substitutional Si on the Ru site at the Σ3 (112)[1-10] symmetric tilt grain boundary of CsCl-type RuAl, area per solute atom of 0.87 nm² | DFT (r2SCAN) (remark: not checked against measurements; the host has moments that may be an artifact) | min E_seg vs. substitutional solute in bulk RuAl (E_seg < 0: segregation favored): -0.74 eV